Calculated properties

TASK on r2SCAN geometries gives niobium-doped SnO2 (space group P42/mnm) with 4.17% of the tin substituted (1.1×10²¹ dopant atoms/cm³) (neutral dopants in a periodic supercell, undoped r2SCAN lattice parameters, without SOC) (remark: the same calculation in HSE06 missed its lab check; dopant states pin the Fermi level, so the carrier count is an estimate) a ΔE_BM (pristine host, rigid-band model, equal electron density) of 0.316 eV, an optical mass m_opt of the unperturbed host bands filled to the same electron concentration of 0.287 m_e and an unscreened Drude plasma frequency of the pure host with equivalent rigid-band electron doping of 0.665 eV. rev-vdW-DF2 predicts that Rh(C2H4)Cp adsorbed on Si-terminated MnP-type RhSi(011) (axes b < a < c) (remark: this method missed its lab check) has a formation energy with Rh(s), CH4(g) and H2(g) as reference states of 6.45 eV. r2SCAN predicts that MgNiGe [Pnma, no. 62] (crystal structure from r2SCAN, cell edges b, a, c in order of increasing length) has a G/A (ballistic) across (001) of 0.495 ×10¹⁵ S/m², a G/A (ballistic) across (100) of 0.409 ×10¹⁵ S/m², a G/A (ballistic) across (010) of 0.658 ×10¹⁵ S/m², a G/A (ballistic) across (110) of 0.599 ×10¹⁵ S/m², a G/A (ballistic) across (101) of 0.473 ×10¹⁵ S/m² and a G/A (ballistic) across (011) of 0.639 ×10¹⁵ S/m². ωB97M-V//ωB97X-D3(BJ) predicts that loss of Cl⁺ from gas-phase AlCl2(OSiH3)⁺ leaving neutral AlCl(OSiH3) (remark: not checked against measurements) has a dissociation energy D_0 of 7.37 eV. r2SCAN predicts that rs-GaN with 4.17 cation% Zn and 4.17 cation% Ti (zero pressure, one Ga44Zn2Ti2N48 SQS) (remark: the same calculation in r2SCAN+rVV10 missed its lab check) has a total energy relative to the wurtzite structure of 868.0 meV per formula unit. r2SCAN gives an In atom (bonded to 5 O; 2.71 Å from the defect) at an O vacancy holding two H (charge +2; as one H on metal and a hydroxyl; the missing O was bonded to 2 In, 1 Ga and 1 Zn; nearest metals Ga at 2.0 Å, In at 2.2 Å, Zn at 2.5 Å, In at 2.5 Å and Zn at 3.2 Å) in amorphous InGaZnO4 (a-InGaZnO4) (remark: such values missed their lab check, which had only other elements; a learned potential made the glass) a nuclear quadrupole interaction constant C_Q(¹¹⁵In) of 307 MHz and an EFG asymmetry parameter η of 0.47. HISS predicts that interstitial H near the interface of Si4O5N2 on Si(001) (2.5 Å into the Si from interface 2, bonded to 2 Si at charge +1, bonded to 1 Si at charge -1) (remark: one site in one model; its depth differs with its charge; the same calculation in HSE06 missed its lab check) has a thermodynamic transition level ε(+1/-1) relative to the Si valence band maximum of 0.99 eV. ωB97M-V//ωB97X-D3(BJ) gives the gas-phase dissociation RuH2Cl⁺ (rearranged) → RuH2 + Cl⁺ (remark: not checked against measurements; a ground state's spin is unsure) a dissociation energy D_0 of 8.14 eV. HSEsol predicts that the Ga–B complex (Ga_Si–B_Si) in Si (elemental silicon) (minimum-energy configuration at every charge state) (remark: the spin is unsure) has a (0/-) level relative to the valence band maximum of 0.15 eV, a rate of change with pressure of E_T − E_V for the (0/-1) level of -33 meV/GPa and a ∂(E_CBM − ε(0/-1))/∂P of 16 meV/GPa. r2SCAN+rVV10 predicts that a free-standing (110) slab of polar orthorhombic (Pca21) HfO2 with 8 cation layers (c as the polar axis, 3 O removed from each side per 36 Å² cell, 2 F added for every O removed) (remark: not checked against measurements; it may have no barrier to the lower form; only metastable) has a mean bond length of F bound to 2 cations (inside the film) of 2.15 Å and a mean Bader charge of F bound to 2 cations (inside the film) of -0.79 e. DD-RSH-CAM predicts that C incorporated on the O sublattice (C_O) in ζ-niobia (Wyckoff position 8f, coordinated by 2 Nb at 1.94 Å on average) (remark: this charge state isn't settled) has a C–O nearest-neighbour bond length for charge +6 of 1.24 angstrom, a displacement of C from the lattice site in charge state +6 of 1.96 angstrom, a C–O nearest-neighbour bond length for charge +4 of 1.25 angstrom, a displacement of C from the lattice site in charge state +4 of 1.64 angstrom, a C–O nearest-neighbour bond length for charge +1 of 1.24 angstrom and a displacement of C from the lattice site in charge state +1 of 0.97 angstrom. scalar-relativistic r2SCAN gives an isolated pair of neutral Ne and Ge atoms (lowest electronic state found) a highest occupied orbital eigenvalue ε_H at 0.45 Å of -4.80 eV, a highest occupied orbital eigenvalue ε_H at 0.5 Å of -4.30 eV, a highest occupied orbital eigenvalue ε_H at 0.6 Å of -4.45 eV, a highest occupied orbital eigenvalue ε_H at 0.7 Å of -4.11 eV, a highest occupied orbital eigenvalue ε_H at 0.8 Å of -4.45 eV and a highest occupied orbital eigenvalue ε_H at 0.9 Å of -4.11 eV.